First-principles data

4H-SiC (P63mc) with Sb on 2.08% of the Si sites (1.0×10²¹ cm⁻³), periodic array of neutral dopants, site beside 4 C (hexagonal), at the undoped r2SCAN lattice, site symmetry 3m, no spin-orbit coupling | HSE06 on r²SCAN geometries (remark: not checked against measurements; another form is close in energy, and other methods may prefer it) | change in VBM energy due to doping, with the host atom cores as reference: -0.041 eV | spectral weight PKm(k) of the valence band edge state: 99 % | percentage contribution of antimony to the valence band maximum (VBM): 0.8 % | conduction-band shift ΔEc relative to the undoped crystal, aligned at the host cores: -0.093 eV | remaining spectral weight at the bottom of the conduction band: 99 % | Sb contribution to the conduction band minimum: 7.2 %
wurtzite Zn0.67Mg0.33O with 4.17% Sr on the cation sublattice, 0 GPa, Zn30Mg16Sr2O48 quasirandom supercell, single configuration | r²SCAN+rVV10 | mean basal-plane Born effective charge of Zn (⊥ c): 2.01 e | Z*33(Zn), mean, with axis 3 along c: 2.05 e | mean basal-plane Born effective charge of Mg (⊥ c): 1.89 e | Z*33(Mg), mean, with axis 3 along c: 1.97 e | mean basal-plane Born effective charge of Sr (⊥ c): 2.34 e | Z*33(Sr), mean, with axis 3 along c: 2.39 e
restructured clean β-Ga2O3(010) after O-to-Br exchange of 5.1 O nm⁻² at 2 Br per O removed, reaction O(surface) + 2 HBr(g) → 2 Br(surface) + H2O(g), simulation cell with a 1.37 nm² cross-section parallel to the surface | RPBE//r²SCAN+rVV10 (remark: not checked against measurements; a rebuilt layer, which a real surface needn't reach) | coverage-averaged reaction energy, 0 → this coverage: -1.21 eV | mean energy of reaction for raising the coverage from 2.9 per nm² to this value: -0.38 eV
gaseous YF3, name: yttrium trifluoride | r²SCAN-D4//ωB97X-D3(BJ) (remark: not checked against measurements) | IP_vert: 12.29 eV | vertical electron affinity: 0.89 eV | AEA: 1.06 eV | anion VDE: 1.26 eV
wurtzite GaN, germanium atom occupying a nitrogen lattice site (GeN), charge 0, spin 1/2, about C1 symmetry, nucleus: Ga with 3 N at 1.95 Å and 1 Ge at 2.24 Å, 2.24 Å from the atom with the most spin | DD-PBE0 on HSE06 geometries | ⁶⁹Ga quadrupolar coupling constant CQ: -11.6 MHz | atomic spin population (Voronoi partitioning): 0.001 electrons
gas-phase reaction La(OMe)3 → LaH(OMe)2 + HCHO | CCSD(T)//PBE0-D3(BJ) (remark: not checked against measurements) | enthalpy change of the reaction at 298 K: 263.3 kJ mol⁻¹
CoCp2 adsorbed on Al/Co-terminated CoAl(110) | rev-vdW-DF2 (remark: the program warned about an electronic state) | ΔZPE of adsorption: -0.02 eV | total net Bader charge summed over the adsorbate atoms: 0.03 e | ΔΦ upon adsorption (1 adsorbate per 1.6 nm²): -1.42 eV | highest-frequency harmonic mode of the adsorbate: 3152 cm⁻¹
methylated amorphous SiO2 (a model of SiOCH), with 2.8 Si-CH3 and 1.4 OH per nm², carrying the product of O-H* + WF6 → O-WF5* + HF, H2 adsorbed, 1.45 nm² cell, gas at 10 Pa | transition-state theory on r²SCAN+rVV10 (remark: not checked against measurements; one patch of a glass that a learned potential made; the slab may have a lower form) | lg θeq for molecular adsorption at 250 °C, with no reactions considered: -7.3
gaseous MoMe(CO), name: carbonyl(methyl)molybdenum | B2GP-PLYP-D3(BJ)//ωB97X-D3(BJ) (remark: not checked against measurements) | IP_vert: 7.64 eV | ionization energy (adiabatic): 6.80 eV | vertical electron affinity: 0.57 eV
MoSi2 (space group #139), (110) stacking fault, displaced by 1/4[1-11], at an equibiaxial in-plane strain of 2% in compression | r2SCAN meta-GGA (remark: this method missed its lab check) | planar fault energy: 403 mJ/m²
clean (111) facet of Cu, reaction RuO4 → RuO3* + O* at a full inhibitor layer of pyrrole (bound by pyrrole → C4H4N* + ½ H2; 4.0 per nm²), 1.48 nm² periodic slab, gas held at 10 Pa | transition-state theory on rev-vdW-DF2//r²SCAN+rVV10 (remark: not checked against measurements; its electronic state is in doubt; the inhibitors move aside, over an unknown barrier; the product can fall back, so it assumes a further step that takes 1 s; with estimated vibrations) | lg(r_net / s⁻¹) per site, competing pathways excluded, T = 150 °C: -7.0 | lg(r_net / s⁻¹) per site, competing pathways excluded, T = 250 °C: -5.5 | lg(r_net / s⁻¹) per site, competing pathways excluded, T = 350 °C: -4.5
RhO(CH2CHCH2)* → Rh(CH2CHCH2)* + O* on Rh(111) | harmonic transition-state theory on RPBE//rev-vdW-DF2 | lg(k_fwd/s⁻¹) at 200 °C: 11.8 | lg(k_fwd/s⁻¹) at 300 °C: 11.9 | lg(k_fwd/s⁻¹) at 400 °C: 12.0 | log10(k_rev/s⁻¹) at 300 °C, per site at unit coverages: 10.6
neutral loss of PH3 on electron ionization of gaseous BCl2(PH3) (products: BCl2⁺ + PH3 + 2 e⁻) | r²SCAN-D4//ωB97X-D3(BJ) (remark: not checked against measurements) | thermochemical onset at 0 K: 8.41 eV
Cr(CO)6 on Si(100)-(2×1) bearing an OH–H pair on every dimer in the same-side (non-alternating) arrangement along the row, molecular adsorption, coverage 0.85 nm⁻² | ωB97M-V//r²SCAN+rVV10 (remark: not checked against measurements; the clean slab may have lower forms) | adsorption energy (negative if bound): -0.59 eV
dissociative electron attachment to gas-phase ZrCl(OH)2 yielding Cl⁻ and Zr(OH)2 | B2GP-PLYP-D3(BJ)//ωB97X-D3(BJ) (remark: not checked against measurements; a ground state's spin is unsure) | thermochemical onset at 0 K: 1.98 eV
amorphous In-Zn oxide (In:Zn = 1:1), In atom (bonded to 5 O; 2.82 Å from the defect) at interstitial H (charge -1; as a hydroxyl; nearest metals Zn at 2.3 Å, In at 2.5 Å, In at 2.6 Å, In at 2.8 Å and In at 2.8 Å) | LAK on r²SCAN geometries (remark: such values missed their lab check, which had only other elements; a learned potential made the glass; metals trap two of the electrons, and in HSE06 such forms are almost never as stable as charge +1; includes a lasting rearrangement of the glass) | quadrupole coupling constant C_Q of ¹¹⁵In: 243 MHz
clean (110) facet of W, reaction Hf(NEtMe)4 → C12H31HfN4* + H* (by C-H scission; Hf(NEtMe)4 = tetrakis(ethylmethylamido)hafnium) at a full inhibitor layer of butanethiol (bound by BuSH → C4H9* + S* + ½ H2; 2.7 per nm²), less one molecule per cell,, cell footprint 1.48 nm² | rev-vdW-DF2//r²SCAN+rVV10 (remark: not checked against measurements) | ETS relative to the separated reactants: -0.58 eV | Ea from the adsorbed state: 0.48 eV | change in transition-state energy due to the inhibitor (inhibited − uninhibited, most favorable site on each): 2.25 eV
2H-MoSe2 (P63/mmc) with V on 3.12% of the Mo sites (5.0×10²⁰ cm⁻³), bulk layered crystal, periodic array of neutral dopants, at the undoped r2SCAN+rVV10 lattice, no spin-orbit coupling | LAK on r²SCAN+rVV10 geometries (remark: the same calculation in HSE06 missed its lab check) | optical effective mass m*_opt (undoped host, rigid bands, same hole concentration): 0.987 m₀ | unscreened plasmon energy of the undoped host at matched hole density in the rigid-band approximation (RBA): 0.840 eV
gas-phase reaction HfMe4 + H2O → HfMe3(OH) + CH4 | PBE0-D3(BJ) (remark: a structure keeps a stray imaginary mode) | magnitude of the imaginary vibrational frequency at the first-order saddle point: 925 cm⁻¹ | TS O-H bond distance (cleaving bond): 1.141 Å | TS Hf-C bond distance (cleaving bond): 2.413 Å | forming C-H bond length in the transition state: 1.498 Å | forming Hf-O bond length in the transition state: 2.192 Å
regular Zn–O bond near the interface between amorphous InGaZn4O7 and amorphous HfO2 on top of it, 1.9 Å into the amorphous InGaZn4O7 from interface 2, total charge 0, reaction: among the atoms of Zn-O + HF, a step that breaks Zn-O, Zn-F, O-Hf, Hf-O and O-H and forms Zn-F, O-Hf, O-H and Hf-O | r²SCAN + transition-state theory with a kT/h prefactor (remark: one path at one site in one model; a more direct path may be much lower; may include a change elsewhere in the stack; an end point may not be fully relaxed; not checked against measurements) | log10(kf/s⁻¹) with zero-point energy correction at 125 °C: -2.3 | log10(kf/s⁻¹) with zero-point energy correction at 400 °C: 4.1 | log10 of the ZPE-corrected reverse rate constant in s⁻¹ at 125 °C: 2.8 | log10 of the ZPE-corrected reverse rate constant in s⁻¹ at 400 °C: 7.2
amorphous mixed oxide of indium, gallium and zinc in the atomic proportions 1:1:2, In atom (with a share of the trapped electrons; neighbours O at 2.12, 2.35 and 2.44 Å; nearest metal Zn at 2.85 Å; 2.89 Å from the defect) at interstitial H (charge -1; as a hydroxyl; nearest metals Zn at 2.3 Å, Zn at 2.5 Å, Zn at 2.6 Å, In at 2.9 Å and Zn at 2.9 Å) | LAK ΔSCF on r²SCAN geometries (remark: not checked against measurements; a learned potential made the glass; it may ionize in a larger cell; metals trap two of the electrons, and in HSE06 such forms are almost never as stable as charge +1; includes a lasting rearrangement of the glass; without the cell's charged background, about 0.2 eV higher per unit of positive charge) | indium 3d core-level binding energy minus its mean value in the film without defects: -0.60 eV
adsorbed layer of SiH3 on Si-terminated C54-TiSi2(111), 1.36 nm² of surface per periodic cell | r²SCAN+rVV10//rev-vdW-DF2 (remark: not checked against measurements) | adsorbate formation energy averaged over the layer, 0.7 nm⁻², with chemical potentials set by SiH4(g) and H2(g): -0.43 eV | adsorbate formation energy averaged over the layer, 2.9 nm⁻², with chemical potentials set by SiH4(g) and H2(g): -0.39 eV | adsorbate formation energy averaged over the layer, 4.4 nm⁻², with chemical potentials set by SiH4(g) and H2(g): -0.38 eV
amorphous mixed oxide of indium, gallium and zinc in the atomic proportions 2:1:3, O atom (bonded to 1 In and 3 Zn; 2.98 Å from the defect) at interstitial H (charge -1; as a hydroxyl; nearest metals Zn at 2.4 Å, Zn at 2.6 Å, In at 2.7 Å, In at 2.7 Å and Zn at 2.8 Å) | r2SCAN meta-GGA (remark: not checked against measurements; a learned potential made the glass; it may ionize in a larger cell; metals trap two of the electrons, and in HSE06 such forms are almost never as stable as charge +1; includes a lasting rearrangement of the glass; without the cell's charged background, about 0.2 eV higher per unit of positive charge; with the core hole its sign may differ) | initial-state O 1s core-level binding energy shift relative to the O average in the defect-free film: -0.08 eV | defect-induced initial-state shift in the O 1s binding energy of the same atom: -0.37 eV
anation of [Al(H2O)6]³⁺ by HO2⁻ in aqueous medium to yield [Al(HO2)(H2O)5]²⁺ and H2O, ligand, in any protonation state: peroxide | r²SCAN-D4/SMD//B3LYP-D4 with no outer waters (remark: the same calculation in ωB97M-V/SMD missed its lab check; the method's mean absolute error on like measurements is 8.8 log units) | log10 of the complex formation constant at 25 °C: 19.2
gaseous TaF4(NHtBu)⁺, doublet, cation of: (tert-butylamido)tetrafluorotantalum | ωB97X-D3(BJ) (remark: the ion is at best metastable) | Hirshfeld atomic charge of Ta: 1.06 e | lowest F Hirshfeld atomic charge: -0.18 e | max. Hirshfeld charge on one F atom: -0.13 e | Hirshfeld charge on the tert-butylamido ligand: 0.57 e | Hirshfeld spin on Ta: 0.01 | minimum Hirshfeld spin population on any F atom: 0.00
amorphous SiO2 on an amorphous InGaZnO4 substrate, O atom (bonded to 2 Si at 1.61 to 1.64 Å with an angle of 140°; 1.9 Å into the amorphous SiO2 from the interface) in a stack | r²SCAN ΔSCF on HSE06 geometries (remark: atoms' shifts narrowly missed their lab check; one small model of the interface; includes this model's interface dipole) | ΔBE(O 1s) vs. the amorphous InGaZnO4 interior mean: 1.43 eV
bare CoSi2(111) slab whose topmost trilayer is Si–Co–Si, surface Co atom (bonded to 7 Si, and to C of the adsorbate; 0.2 Å below the adsorbate-free surface's top heavy atom; one of 2 alike) beside reacted Co2(CO)8 (split into 2 × C4CoO4 (on Co and Si)), surface coverage 0.91 nm⁻² | PBEsol ΔSCF on r²SCAN+rVV10 geometries (remark: its lab check passed, but had no case like this; other products may be lower) | ΔBE(Co 2p3/2) vs. the substrate peak: 0.32 eV
CH3CH2CH2* → CH3CHCH2* + H* on Ni/Si-terminated NiSi(111) | harmonic transition-state theory on RPBE//rev-vdW-DF2 (remark: the barrier may be too low, as DFT didn't follow the whole path) | lg(k_fwd/s⁻¹) at 200 °C: -2.8 | lg(k_fwd/s⁻¹) at 300 °C: -0.1 | lg(k_fwd/s⁻¹) at 400 °C: 1.8 | log10(k_rev/s⁻¹) at 300 °C, per site at unit coverages: 0.5
polar o-HfO2 with 25% of the cations replaced by Ce, 0 GPa, Hf24Ce8O64 quasirandom supercell, single configuration | r²SCAN+rVV10 | average Born effective charge of Ce: 5.52 e | average Born effective charge of Hf: 5.33 e | average Born effective charge of O: -2.69 e
single F atom inserted into amorphous Ti42Si8N50, in one cell, at the highest saddle of the easiest endless path, with nearby atoms Ti 2.01, Ti 2.03, Ti 2.07, N 2.30, Ti 2.49 Å away, without zero-point energy | RPBE on rescaled r²SCAN geometries (remark: not checked against measurements; for H in metallic glasses such barriers are mostly above the measured ones; a learned potential made the glass) | permeation activation energy EP per atom with respect to F2 gas: -1.47 eV
CNb (space group #225), tungsten in an interstitial position (W_i) | RPBE on r²SCAN geometries (remark: not checked against measurements; the ideal crystal is unstable in this method) | W defect formation energy (reference: elemental bulk W): 9.87 eV
GaInO4Zn (space group #10), nitrogen in an interstitial position (N_i), Ga and Zn ordered in rows, charge +2, spin 1/2, about Cs symmetry, nucleus: In with 6 O at 2.11 to 2.23 Å, 4.46 Å from the atom with the most spin, mean of 2 alike | r²SCAN on HSE06 geometries (remark: the isotropic part lacks core polarization) | Fermi contact hyperfine parameter a of ¹¹⁵In: 6.14 MHz | anisotropic ¹¹⁵In hyperfine interaction constant b (A∥ = a + 2b): 0.59 MHz